Simulation summary

Task: estimate the r²SCAN+rVV10 result for Sn2SSeTe2 [P3m1] (under biaxial strain of +2% in the (0001) plane, other dimensions fixed).
Answer: calculated Eg 0.0 eV

Task: estimate the HSE06 result for Hf2N2S [Immm] (under uniaxial strain of -1.2% in the [010] direction).
Answer: calculated Eg 3.2 eV

Task: estimate the r²SCAN0 result for BeZn3S3Te [P3m1].
Answer: calculated Eg 2.3 eV

Task: estimate the r²SCAN+rVV10 result for K2HgSnSe4 [I-42m] (+3% biaxial strain in the (001) plane).
Answer: calculated Eg 2.0 eV
In experiments on unstrained K2HgSnSe4 (tetragonal), the band gap is 2.01 eV.

Task: estimate the PBEsol result for antiperovskite La3InO [Pm-3m] (at 0.5 GPa).
Answer: calculated Eg 0.0 eV
When La3InO (perovskite, Pm-3m) at ambient pressure is measured, the band gap is 0 eV (a metal, no gap).

Task: estimate the HISS result for L12 ZrAl3.
Answer: calculated Eg 0.0 eV
In the lab, ZrAl3 (tetragonal, I4/mmm) shows a band gap of 0 eV (a metal, no gap).

Q: What does HSE06 give for In2GaAlP4 [Cm]?
A: The calculated Eg is 1.9 eV.
In the lab, Al0.25Ga0.25In0.5P (alloy, F-43m) shows a band gap of 2.25 eV (disordered alloy, at direct-indirect crossover composition).

Task: estimate the SCAN+rVV10 result for KRbRuS2Cl4 [I-4m2].
Answer: calculated Eg 0.7 eV

Task: estimate the PBEsol+DMFT result for Ge2MnSe4 [R-3m] (at 1 GPa).
Answer: calculated Eg 0.0 eV

Task: estimate the HSE06 result for Cd5S3SeTe [R3m].
Answer: calculated Eg 0.7 eV

Q: What does HSEsol give for MgCd3SeTe3 [P3m1] (+1.5% uniaxial strain along [11-20])?
A: The calculated Eg is 1.3 eV.

Q: What does rVV10 give for Ge2TeSe6 [C2/m] (on the lattice of Sn2TeSe6)?
A: The calculated Eg is 0.0 eV.

Q: What does HSE06 give for Ga2Al4N3As3 [Pmm2] (remark: doubtful)?
A: The calculated Eg is 0.3 eV.

Q: What does HSE12 give for ZrTe [P4/nmm]?
A: The calculated Eg is 0.0 eV.

Q: What does HSE06 give for BaCuO2 [Cmmm]?
A: The calculated Eg is 0.0 eV.

Task: estimate the r²SCAN result for Rb2TiF6 [Fm-3m] (lattice fixed to that of Cs2TiF6).
Answer: calculated Eg 5.6 eV